First-principles data

orthorhombic Si$_2$Ti (Fddd, No. 70), P in an interstitial position, a < b < c by GGA-PBEsol (remark: not checked against measurements; a host atom left its site as it relaxed) => formation energy relative to that of P's most stable site (extreme Ti-rich limit, where a native defect costs no energy) 3.51 eV, formation energy relative to that of P's most stable site (extreme Si-rich limit, where a native defect costs no energy) 1.75 eV, formation energy relative to that of P's most stable site (chemical potentials midway between their two extremes) 2.63 eV